DFT results

Within HISS, N on O's site in amorphous In-Ga-Zn oxide (In:Ga:Zn = 1:1:4) (remark: a learned potential made the glass; not checked against measurements, and a related check on crystals missed; a single hole may be bound too weakly) is found to have a standard deviation of the (+1/0) charge transition level over sites of 0.47 eV, a standard deviation of the (0/-1) charge transition level over sites of 0.36 eV, a standard deviation of ε(+1/0) − E<sub>VBM</sub> across sites of 0.45 eV and a standard deviation of ε(0/-1) − E<sub>VBM</sub> across sites of 0.37 eV.

Within HSE06, O_i in a-In-Ga-O (In:Ga = 1:5) (remark: a learned potential made the glass; not checked against measurements, and a related check on crystals missed) is found to have a standard deviation of the (0/-2) charge transition level over sites of 0.22 eV and a standard deviation of ε(0/-2) − E<sub>VBM</sub> across sites of 0.24 eV.

Within HSE06, the N dopant at the O site of amorphous In-Zn-O with cation ratio In:Zn = 1:3 (remark: a learned potential made the glass; not checked against measurements, and a related check on crystals missed) is found to have a standard deviation of the (+1/-1) charge transition level over sites of 0.32 eV and a standard deviation of ε(+1/-1) − E<sub>VBM</sub> across sites of 0.34 eV.

Within HISS, an O vacancy holding two H in amorphous In-Ga-Zn oxide (In:Ga:Zn = 1:3:2) (remark: a learned potential made the glass; not checked against measurements) is found to have a standard deviation of the (+2/0) charge transition level over sites of 0.25 eV and a σ[ε(+2/0)] over sites, any downhill hops included for each charge state of 0.36 eV.

hydrogen-occupied oxygen vacancy (one H) in a-In-Ga-Zn-O, metal atomic ratio In:Ga:Zn = 1:1:2 was studied in HSE06 (relaxed in HSE06) (remark: a learned potential made the glass; not checked against measurements; the RPA puts such levels lower in energy; some of its traps are shallow in r2SCAN, and may ionise in a larger cell), where its standard deviation of the (+1/-1) charge transition level over sites equals 0.25 eV and its σ[ε(+1/-1)] over sites, any downhill hops included for each charge state equals 0.28 eV.

a single N-for-O substitution in amorphous-phase InGaZnO<sub>4</sub> was studied in HISS (remark: a learned potential made the glass; not checked against measurements, and a related check on crystals missed; a single hole may be bound too weakly), where its standard deviation of the (+1/0) charge transition level over sites equals 0.43 eV, its standard deviation of the (0/-1) charge transition level over sites equals 0.34 eV, its standard deviation of ε(+1/0) − E<sub>VBM</sub> across sites equals 0.45 eV and its standard deviation of ε(0/-1) − E<sub>VBM</sub> across sites equals 0.35 eV.

two H sitting in one O vacancy of amorphous In-Ga-Zn oxide having In:Ga:Zn = 2:3:1 was studied in HISS (remark: a learned potential made the glass; not checked against measurements), where its standard deviation of the (+2/0) charge transition level over sites equals 0.19 eV and its σ[ε(+2/0)] over sites, any downhill hops included for each charge state equals 0.21 eV.

F on O's site in amorphous In-Ga oxide (In:Ga = 2:1) was studied in HSE06 (relaxed in HSE06) (remark: a learned potential made the glass; not checked against measurements; some of its traps are shallow in r2SCAN, and may ionise in a larger cell), where its standard deviation of the (+1/-1) charge transition level over sites equals 0.35 eV.

an O vacancy holding one H in amorphous In-Ga oxide (In:Ga = 3:1) was studied in r2SCAN (remark: a learned potential made the glass; not checked against measurements; the RPA puts such levels lower in energy; leaves out sites that trap nothing; some of its traps are shallow in r2SCAN, and may ionise in a larger cell), where its standard deviation of the (+1/-1) charge transition level over sites equals 0.31 eV and its σ[ε(+1/-1)] over sites, any downhill hops included for each charge state equals 0.31 eV.

F_O in amorphous In-Ga-Zn-O (In:Ga:Zn = 3:1:1) was studied in HSE06 (relaxed in HSE06) (remark: a learned potential made the glass; not checked against measurements; some sites trap no further electrons; some of its traps are shallow in r2SCAN, and may ionise in a larger cell), where its standard deviation of the (+1/-1) charge transition level over sites equals 0.30 eV.

Within DD-PBE0, a single H substituting for one O in amorphous Ga–Zn oxide of composition Ga:Zn = 2:1 (remark: a learned potential made the glass; not checked against measurements; some of its traps are shallow in r2SCAN, and may ionise in a larger cell) is found to have a standard deviation of the (+1/-1) charge transition level over sites of 0.28 eV and a σ[ε(+1/-1)] over sites, any downhill hops included for each charge state of 0.26 eV.

Within HISS, H interstitial in amorphous In-Ga-Zn-O (In:Ga:Zn = 1:4:1) (remark: a learned potential made the glass; not checked against measurements; some of its traps are shallow in r2SCAN, and may ionise in a larger cell) is found to have a standard deviation of the (+1/-1) charge transition level over sites of 0.20 eV and a σ[ε(+1/-1)] over sites, any downhill hops included for each charge state of 0.19 eV.

missing oxygen atom in amorphous In-Ga-Zn oxide with In, Ga and Zn in the atomic ratio 1:2:1 was studied in HSE06 (remark: a learned potential made the glass; not checked against measurements; the RPA puts such levels lower in energy), where its standard deviation of the (+2/0) charge transition level over sites equals 0.36 eV, its σ[ε(+2/0)] over sites, any downhill hops included for each charge state equals 0.37 eV and its standard deviation over sites of the +2/0 transition level, both charges at one site equals 0.33 eV.

H interstitial in amorphous In-Ga-Zn-O (In:Ga:Zn = 5:1:3) was studied in DD-PBE0 (remark: a learned potential made the glass; not checked against measurements; some of its traps are shallow in r2SCAN, and may ionise in a larger cell), where its standard deviation of the (+1/-1) charge transition level over sites equals 0.19 eV and its σ[ε(+1/-1)] over sites, any downhill hops included for each charge state equals 0.21 eV.

interstitial H in amorphous In-Ga-Zn oxide (In:Ga:Zn = 4:1:1) was studied in DD-PBE0 (remark: a learned potential made the glass; not checked against measurements), where its width (standard deviation) of the distribution of (+1/-1) transition levels over sites (charge -1 limited to the hydride form) equals 0.14 eV.

Cl on O's site in amorphous In-Ga-Zn oxide (In:Ga:Zn = 2:2:1) was studied in r2SCAN (remark: a learned potential made the glass; not checked against measurements; some of its traps are shallow in r2SCAN, and may ionise in a larger cell), where its standard deviation of the (+1/-1) charge transition level over sites equals 0.24 eV.

Within HSE06 (relaxed in HSE06), missing oxygen atom in amorphous In-Ga-Zn oxide with In, Ga and Zn in the atomic ratio 1:3:6 (remark: a learned potential made the glass; not checked against measurements; the RPA puts such levels lower in energy; some of its traps are shallow in r2SCAN, and may ionise in a larger cell) is found to have a standard deviation of the (+2/0) charge transition level over sites of 0.32 eV, a σ[ε(+2/0)] over sites, any downhill hops included for each charge state of 0.30 eV and a standard deviation over sites of the +2/0 transition level, both charges at one site of 0.30 eV.

a single N-for-O substitution in amorphous-phase In<sub>2</sub>O<sub>3</sub> was studied in HISS (remark: a learned potential made the glass; not checked against measurements, and a related check on crystals missed; a single hole may be bound too weakly), where its standard deviation of the (+1/0) charge transition level over sites equals 0.42 eV, its standard deviation of the (0/-1) charge transition level over sites equals 0.50 eV, its standard deviation of ε(+1/0) − E<sub>VBM</sub> across sites equals 0.43 eV and its standard deviation of ε(0/-1) − E<sub>VBM</sub> across sites equals 0.50 eV.

the N dopant at the O site of amorphous Ga-Zn-O with cation ratio Ga:Zn = 1:5 was studied in HSE06 (relaxed in HSE06) (remark: a learned potential made the glass; not checked against measurements, and a related check on crystals missed), where its standard deviation of the (+1/-1) charge transition level over sites equals 0.34 eV, its standard deviation of the (+1/0) charge transition level over sites equals 0.52 eV, its standard deviation of the (0/-1) charge transition level over sites equals 0.31 eV, its standard deviation of ε(+1/-1) − E<sub>VBM</sub> across sites equals 0.36 eV, its standard deviation of ε(+1/0) − E<sub>VBM</sub> across sites equals 0.54 eV and its standard deviation of ε(0/-1) − E<sub>VBM</sub> across sites equals 0.31 eV.

interstitial H in amorphous Ga2O3 was studied in HSE06 (relaxed in HSE06) (remark: a learned potential made the glass; not checked against measurements; the RPA puts such levels lower in energy), where its standard deviation of the (+1/-1) charge transition level over sites equals 0.18 eV, its σ[ε(+1/-1)] over sites, any downhill hops included for each charge state equals 0.17 eV and its width (standard deviation) of the distribution of (+1/-1) transition levels over sites (charge -1 limited to the hydride form) equals 0.21 eV.

F_O in amorphous In-Ga-Zn-O (In:Ga:Zn = 4:2:3) was studied in HSE06 (relaxed in HSE06) (remark: a learned potential made the glass; not checked against measurements; some of its traps are shallow in r2SCAN, and may ionise in a larger cell), where its standard deviation of the (+1/-1) charge transition level over sites equals 0.20 eV.

interstitial H in amorphous In-Ga-Zn oxide (In:Ga:Zn = 10:1:1) was studied in r2SCAN (remark: a learned potential made the glass; not checked against measurements; the RPA puts such levels lower in energy; some of its traps are shallow in r2SCAN, and may ionise in a larger cell), where its standard deviation of the (+1/-1) charge transition level over sites equals 0.23 eV and its σ[ε(+1/-1)] over sites, any downhill hops included for each charge state equals 0.22 eV.

oxygen vacancy in amorphous Ga–Zn–O (Ga:Zn = 1:1) was studied in HSE06 (remark: a learned potential made the glass; not checked against measurements; the RPA puts such levels lower in energy), where its standard deviation of the (+2/0) charge transition level over sites equals 0.43 eV, its σ[ε(+2/0)] over sites, any downhill hops included for each charge state equals 0.35 eV and its standard deviation over sites of the +2/0 transition level, both charges at one site equals 0.35 eV.

Within DD-PBE0, a single H substituting for one O in amorphous In–Zn oxide of composition In:Zn = 5:1 (remark: a learned potential made the glass; not checked against measurements; leaves out sites that trap nothing; some of its traps are shallow in r2SCAN, and may ionise in a larger cell) is found to have a standard deviation of the (+1/-1) charge transition level over sites of 0.30 eV and a σ[ε(+1/-1)] over sites, any downhill hops included for each charge state of 0.23 eV.

the N dopant at the O site of amorphous In-Zn-O with cation ratio In:Zn = 1:1 was studied in HSE06 (remark: a learned potential made the glass; not checked against measurements, and a related check on crystals missed; a single hole may be bound too weakly), where its standard deviation of the (+1/0) charge transition level over sites equals 0.43 eV, its standard deviation of the (0/-1) charge transition level over sites equals 0.27 eV, its standard deviation of ε(+1/0) − E<sub>VBM</sub> across sites equals 0.46 eV and its standard deviation of ε(0/-1) − E<sub>VBM</sub> across sites equals 0.31 eV.

the Cl dopant at the O site of amorphous In-Zn-O with cation ratio In:Zn = 1:2 was studied in HSE06 (remark: a learned potential made the glass; not checked against measurements; some of its traps are shallow in r2SCAN, and may ionise in a larger cell), where its standard deviation of the (+1/-1) charge transition level over sites equals 0.48 eV.

Within HISS, interstitial H in amorphous In-Ga oxide (In:Ga = 1:2) (remark: a learned potential made the glass; not checked against measurements) is found to have a width (standard deviation) of the distribution of (+1/-1) transition levels over sites (charge -1 limited to the hydride form) of 0.22 eV.

H_i in a-Ga-Zn-O (Ga:Zn = 5:1) was studied in r2SCAN (remark: a learned potential made the glass; not checked against measurements; the RPA puts such levels lower in energy; some of its traps are shallow in r2SCAN, and may ionise in a larger cell), where its standard deviation of the (+1/-1) charge transition level over sites equals 0.17 eV and its σ[ε(+1/-1)] over sites, any downhill hops included for each charge state equals 0.17 eV.

O interstitial in amorphous In-Ga-Zn-O (In:Ga:Zn = 2:1:1) was studied in r2SCAN (remark: a learned potential made the glass; not checked against measurements, and a related check on crystals missed), where its standard deviation of the (0/-2) charge transition level over sites equals 0.22 eV and its standard deviation of ε(0/-2) − E<sub>VBM</sub> across sites equals 0.21 eV.